Computed values

Compound & System & Theory & Remark & Result \\
\hline
vacuum-separated Hf$_{0.5}$Zr$_{0.5}$O$_2$ (001) slab containing 6 cation planes and constructed from the non-centrosymmetric orthorhombic structure (space group Pca2_1) & c is the polar axis, cation planes alternate between Hf and Zr, per 1×2 cell of 53 Å²: 3 × F⁻ addition on the positive surface, 3 × O-to-F exchange on the negative surface & HSE06 on r2SCAN+rVV10 geometries & not checked against measurements; includes the effect of the field from its faces' net charge; it may have no barrier to the lower form; only metastable & slab excess energy over the bulk crystal and isolated HF and H$_2$O at 0 K, divided by the combined area of both faces 0.418 J/m^2; total energy referenced to the monoclinic (P21/c) bulk crystal and isolated HF and H$_2$O at T = 0 K 182.1 meV per cation \\
amorphous InGaZnO$_4$ (a-InGaZnO$_4$) & Ga atom (bonded to 4 O; 3.95 Å from the defect) at an O vacancy (charge 0; the missing O was bonded to 3 In and 1 Zn; nearest metals Zn at 1.6 Å, In at 2.0 Å, In at 2.3 Å, In at 2.5 Å and Zn at 3.0 Å) & HSE06 on r2SCAN geometries & such values missed their lab check; a learned potential made the glass & C_Q(⁷¹Ga) 12.4 MHz \\
(111)-oriented CoSi$_2$ with a bare surface ending in the atomic planes Si, Co, Si & surface Si atom (bonded to 3 Co and 3 Si, and to Cl of the adsorbate; 0.2 Å below the adsorbate-free surface's top heavy atom) beside reacted ClF3 (split into Cl (on Si) and 3 × F (on Si)), surface concentration Γ = 0.91 nm⁻² & r2SCAN on r2SCAN+rVV10 geometries & other products may be lower & net Bader charge of the silicon atom in the ground state 0.98 e; QTAIM charge of Si in the presence of the core hole, including the hole's charge 0.11 e \\
gaseous Si(vinyl)F2⁺ & singlet, cation of: difluoro(vinyl)silicon & ωB97X-D3(BJ) & - & net Hirshfeld charge on the Si atom 0.91 e; total Hirshfeld charge on the vinyl (C2H3) moiety 0.27 e; Hirshfeld charge on each F atom -0.09 e \\
niobium metal & vacancy-mediated Cu diffusion on the Nb sublattice, path: the lowest for long-range travel & DFT (PBEsol) & this method makes the host too soft in shear; an unconfirmed saddle; this method missed its lab check & strain derivative of the migration barrier for biaxial strain in the (110) plane (tensile positive), minimum over orientations -52 meV/%; dE_m/dε for in-plane biaxial strain, (110) plane (ε > 0 in tension, max. over orientations) 29 meV/%; change in migration barrier per unit tensile strain, uniaxial stress along [100] -7 meV/% \\
SiO$_2$ on the basal planes of 4H-SiC & Si atom (bonded to 4 O at 1.57 to 1.76 Å; 2.6 Å from the defect's centre; 5.4 Å into the amorphous SiO2 from the interface at the C face (000-1) of 4H-SiC) at an O vacancy (charge +2; 3.8 Å into the amorphous SiO2 from the interface at the C face (000-1) of 4H-SiC) in a stack & HSE06 ΔSCF & atoms' shifts narrowly missed their lab check; one small model of the interface; atoms move off their sites; the frozen core made Si's shifts 12% too large in test molecules; includes this model's interface dipole & Si 2p BE shift (reference: mean peak position inside defect-free 4H-SiC) 4.74 eV \\
gas-phase dissociative ionization e⁻ + MoO(OMe) → Mo(OMe) + O⁺ + 2 e⁻ & - & r2SCAN-D4//ωB97X-D3(BJ) & not checked against measurements & 0 K thermochemical threshold energy 20.46 eV \\
Si(100) 2×1 with both atoms of every dimer bearing one H, and F in place of 1.7 H per nm² & removal of one surface atom as SiF2(g), lateral cell area of 1.18 nm² & HSE06//r2SCAN+rVV10 & not checked against measurements; an upper bound & removal energy at the easiest site found, with any ligands taken from the surface 5.38 eV \\